At the GGA-PBEsol level, dilithium metasilicate in Cc shows a bulk modulus B0 of 74 GPa.
At the GGA-PBEsol level, Sr4Se3S in Pm-3m shows a bulk modulus B0 of 47 GPa.
According to GGA-PBEsol, Ca2Zn3 in P-3m1 has a bulk modulus B0 of 32 GPa.
According to HSE06+D3(BJ), HfSn3SSe7 in P3m1 has a bulk modulus B0 of 41 GPa.
According to GGA-PBEsol, Ti2FeIr2CuGa2 in P-4m2 has a bulk modulus B0 of 217 GPa.
At the r²SCAN level, ZrPtSi in Pnma shows a bulk modulus B0 of 197 GPa.
According to HSE, La2Pt2O3N in Fmmm has a bulk modulus B0 of 160 GPa.
According to GGA-PBEsol, SrMgCu2 in R-3m has a bulk modulus B0 of 43 GPa.
According to PET-OMAD-S+D3(BJ) (machine-learned potential), Cs2LiAlCl6 in Fm-3m has a bulk modulus B0 of 29 GPa.
At the PET-OMat-S (machine-learned potential) level, Ba2MgS3 in P-3m1 shows a bulk modulus B0 of 48 GPa.
At the GGA-PBEsol level, Li5BiF8 in C2/m (remark: doubtful: it relaxed to a cell whose proportions differ from the given one's by over 8%) shows a bulk modulus B0 of 48 GPa.
At the GGA-PBEsol level, B2CS in I-42d shows a bulk modulus B0 of 222 GPa.